Formula  Symmetry  Case  Functional  Result
orthorhombic NbCuSn(010)  Pnma  slab thickness = 3.9 Å  r2SCAN+D3(BJ)-ATM  specific surface energy 1.68 J m⁻²
tetragonal Hf3ZrRh2  P4mm  niobium at the zirconium position, 1 of 4 replaced  r²SCAN  a 3.251 Å; length of lattice vector c 10.54 Å; doped-site bond distance d_avg, averaged over the 14 nearest neighbours 3.087 Å; atomic volume change ΔΩ/Ω0 -0.966 %